Computed values

r2SCAN+rVV10 predicts that the reaction O-Si(SiCl3)Cl2* + NH3 → O-Si(SiCl3)Cl(NH2)* + HCl (co-reactant's ligand exchange; following O-H* + Si2Cl6 → O-Si(SiCl3)Cl2* + HCl; the grafted Si is bonded to one O of the surface; SiCl3 = trichlorosilyl) on silanol-terminated SiO₂(101) in the α-cristobalite structure, αOH = 4.9 OH/nm² (single silanols only) (in-plane supercell area 1.63 nm²) (remark: this method missed its lab check on barriers; the saddle covers only part of the step) has a surface reaction barrier from the adsorbed reactant, E_act of 0.66 eV, a saddle-point energy relative to the separated reactants of -0.26 eV, an activation energy of the reverse reaction starting from an intermediate of 0.56 eV and an Ea,overall incl. desorption (largest energy increase from any state to a later one) of 1.07 eV. r2SCAN+rVV10 predicts that the etch step (*Si)3SiH + H2O(g) → (*Si)2SiH(OH) + *SiH (H2O breaking the Si-Si back bond) on Si(111):H with one H per top Si (1.15 nm² slab cell) (remark: this method missed its lab check on barriers) has a forward activation barrier starting from the adsorbed reactant of 1.76 eV, a transition-state energy vs. reactants at infinite separation of 1.65 eV, a reverse barrier of 1.56 eV and an effective barrier, defined as the largest rise from any state to a later state of 1.76 eV.